Calculated properties

- monoclinic Ga2O3(100)/orthorhombic Sr3Sn2O7(100) interface: r2SCAN+rVV10 work of separation 0.882 J/m², shortest distance across 1.95 Å, interface dipole 2.11 eV
- hexagonal Ti(10-10)/rhombohedral InBO3(10-14) interface: r2SCAN+rVV10 (remark: this method failed a lab check: work of separation) work of separation 3.45 J/m²
- monoclinic GdTaO4(001)/hexagonal InN(10-10) interface: r2SCAN+rVV10 work of separation 1.59 J/m², shortest distance across 2.16 Å, interface dipole 0.515 eV
- cubic SnF3(100)/cubic InAs(100) interface: r2SCAN+rVV10 work of separation 0.406 J/m², shortest distance across 2.36 Å, interface dipole 0.114 eV